First-principles data

tetragonal La2MoSbSe2 in P-4m2
functional: AM05
density of states within about 0.2 eV of the Fermi level: 0.869 states/eV per atom

orthorhombic cobalt monoboride in Pnma, +1% uniaxial deformation along [100]
functional: DFT (LDA)
remark: doubtful
density of states within about 0.2 eV of the Fermi level: 0.197 states/eV per atom

tetragonal Fe2Co2PdNi in P4/mmm
functional: AM05
density of states within about 0.2 eV of the Fermi level: 0.984 states/eV per atom
spin polarisation near the Fermi level: -70.08 %
largest spin moment on one atom: 2.735 μB

trigonal Si2GeSn in P3m1, (11-20) in-plane biaxial strain of +0.8%
functional: PBE+rVV10L
density of states within about 0.2 eV of the Fermi level: 0.204 states/eV per atom

cubic Ta3Al in Pm-3n
functional: DFT (LDA)
density of states within about 0.2 eV of the Fermi level: 1.309 states/eV per atom

cubic TaPtSi in F-43m
functional: LDA (VWN)
density of states within about 0.2 eV of the Fermi level: 1.182 states/eV per atom
mean Fermi velocity: 2.615 10⁵ m/s

Hf3ScN4 in Pm-3m, on the lattice of Hf3TiN4
functional: DFT-r2SCAN
density of states within about 0.2 eV of the Fermi level: 0.240 states/eV per atom

PbSnS2 in P3m1, on the lattice of PbZnS2
functional: DFT (LDA)
density of states within about 0.2 eV of the Fermi level: 0.428 states/eV per atom
mean Fermi velocity: 4.792 10⁵ m/s

orthorhombic V3NbC4 in Cmmm
functional: DFT (LDA)
density of states within about 0.2 eV of the Fermi level: 0.500 states/eV per atom

hexagonal MoPtS4 in P-6m2
functional: DFT-PBEsol
density of states within about 0.2 eV of the Fermi level: 0.513 states/eV per atom

cubic lanthanum manganite, pressure: 12 GPa
functional: vdW-DF-cx
density of states within about 0.2 eV of the Fermi level: 0.246 states/eV per atom
spin polarisation near the Fermi level: -27.71 %
largest spin moment on one atom: 2.976 μB
experiment: LaMnO3 (orthorhombic, Pnma) at ambient pressure: ordered moment = 3.7 μB (for Mn, 4.2 K)

trigonal Co3Ni2Cu in P-3m1
functional: DFT-PBE
density of states within about 0.2 eV of the Fermi level: 1.076 states/eV per atom
spin polarisation near the Fermi level: -68.50 %
largest spin moment on one atom: 1.789 μB

Ca2Y2CBi2 in P-6m2
functional: AM05
remark: doubtful
density of states within about 0.2 eV of the Fermi level: 0.132 states/eV per atom

trigonal ScCoTeSe in P3m1
functional: DFT-r2SCAN
density of states within about 0.2 eV of the Fermi level: 0.744 states/eV per atom
mean Fermi velocity: 2.876 10⁵ m/s

trigonal CdNi2SiO6 in P-3m1
functional: DFT-PBEsol
density of states within about 0.2 eV of the Fermi level: 0.445 states/eV per atom

trigonal CoNiSe2 in P-3m1, (0001) in-plane biaxial strain of +2%
functional: WC
density of states within about 0.2 eV of the Fermi level: 0.836 states/eV per atom
mean Fermi velocity: 3.342 10⁵ m/s